Calculated properties

crystal; symmetry; functional; heat of formation [eV per atom]
Fe3Zn; Fm-3m; r²SCAN; 0.04